TlAsSn2N4 (I-4), at 4 GPa by GGA-PBEsol => average volume per atom 15.2 Å³ per atom
Ta6SnGe (Pm-3) by PET-OMat-S (machine-learned potential) => average volume per atom 18.2 Å³ per atom
Mg2HgS2Se (P3m1) by TPSS => average volume per atom 25.4 Å³ per atom
Fe2Co3Cu3 (P4mm), +1.2% biaxial strain in the (001) plane by EAM (force field) => average volume per atom 11.7 Å³ per atom
Mn1 N1 V1 (I41md), +1.5% uniaxial strain parallel to [100] by CHGNet 0.3.0 (machine-learned potential) => average volume per atom 10.4 Å³ per atom
GaBN2 (R3m) by PET-OMat-S (machine-learned potential) => average volume per atom 8.8 Å³ per atom
Hg2 Mg2 S3 Se1 (P3m1) by SevenNet-l3i5 (machine-learned potential) => average volume per atom 26.1 Å³ per atom
Hg2 Se1 Te1 (P3m1), at p = 8 GPa by MACE-MPA-0 (machine-learned potential) => average volume per atom 29.3 Å³ per atom